compound	space group	case	functional	remark	result	experimental value
orthorhombic Ag5Mn	Cmmm	-	MACE-MPA-0 (machine-learned potential)	-	lowest q = 0 optical phonon frequency ν_opt (minus sign if imaginary) 84.99 cm⁻¹	-
rhombohedral ordered Ge1.5Si1.5N4	R3	+0.75% biaxial strain in the (0001) plane	DD-r2SCANH	-	calculated VBM–CBM gap 5.0 eV	-
NbMoCo3Al3	Pmm2	-	DFT (PBEsol)	-	total magnetic moment per atom 0.2 μB per atom	-
rhombohedral Mg2SrAs2O8	R-3	-	TASK	doubtful	reciprocal of the direction-averaged inverse hole effective mass 3.454 mₑ	-
tetragonal Fe2La2O3S2	I4/mmm	-2.4% uniaxial strain along [110]	r2SCAN meta-GGA	-	total magnetic moment per atom 0.9 μB per atom	-
tetragonal CS2	P42/mnm	-	r2SCAN+rVV10	doubtful	reciprocal of the direction-averaged inverse hole effective mass 1.173 mₑ	-
trigonal VW2Se4Te2	P3m1	-	SevenNet-l3i5 (machine-learned potential)	doubtful: it includes the strain energy of another functional's geometry	formation energy from the elements -0.5 eV atom⁻¹	-
rhombohedral BiLaZn2O6	R-3	-	r2SCAN meta-GGA	-	formation energy from the elements -1.9 eV atom⁻¹	-
tetragonal RuSrBa2S6	I4/m	at 4.5 GPa	HSE06 hybrid DFT	-	largest local magnetic moment (spin contribution) 0.000 Bohr magnetons	-
hexagonal Xe	P63/mmc	-	DD-r2SCANH	-	calculated VBM–CBM gap 10.0 eV	Xe (fcc, Fm-3m): band gap = 9.3 eV
tetragonal Al4Ga2P3Sb3	P-4m2	P-4m2 order with 22% unlike pairs	DFT-LDA	-	calculated VBM–CBM gap 0.4 eV	-
La3Mg4Lu	P4/mmm	+2.25% biaxial strain in the (001) plane	r2SCAN+D4	-	cell volume per atom 30 Å3/atom	-